Simulation summary

When Sc$_{2}$AlGaSiO$_{8}$ (Cm) is calculated with RPBE (remark: doubtful: it includes the strain energy of another functional's geometry), the energy of mixing from Sc2Ga2SiO8 and Sc2Al2SiO8 in the C2/m structure is 2.951 meV/atom.